First-principles data

Task: estimate the DFT-r2SCAN result for zinc selenide (ZnSe) (F-43m, cubic) (shear plane (111), shear direction [1-10], remaining stresses zero) (remark: not checked against measurements).
Answer: γ_eng at τ_peak 38.5 %

Q: What does DFT-PBEsol give for BAs (F-43m) (in shear on (001) along [100], other stresses relaxed) (remark: not checked against measurements)?
A: The γ_eng at τ_peak is 35 %.

Task: estimate the DFT-PBEsol result for cobalt silicide (CoSi) (P213, cubic) (B20 structure, shear strain on (001) in the [100] direction, with all other stresses relaxed) (remark: not checked against measurements).
Answer: γ_eng at τ_peak 18.5 %

Q: What does DFT-r2SCAN give for Ru (P63/mmc, hexagonal) (shear plane (11-20), shear direction [0001], remaining stresses zero) (remark: not checked against measurements; in r2SCAN an instability sets in before the peak)?
A: The γ_eng at τ_peak is 17.5 %.

Task: estimate the DFT-PBEsol result for Co (P63/mmc, hexagonal) (shear plane (11-20), shear direction [0001], remaining stresses zero) (remark: not checked against measurements; in PBEsol an instability sets in before the peak).
Answer: γ_eng at τ_peak 15.5 %